K2PbSnF6 (P4/mmm); MS2 (remark: doubtful: it includes the strain energy of another functional's geometry); ΔEf -2.3 eV atom⁻¹
BeHg2 (Amm2); DFT (PBE); ΔEf 0.3 eV atom⁻¹
Ti3O4Te2 (P-3m1); MACE-MPA-0 (machine-learned potential) (remark: doubtful: it includes the strain energy of another functional's geometry); ΔEf -2.1 eV atom⁻¹
RuCoPtNi (Pmmm); DFT (PBEsol) (remark: not the ground state); ΔEf 0.1 eV atom⁻¹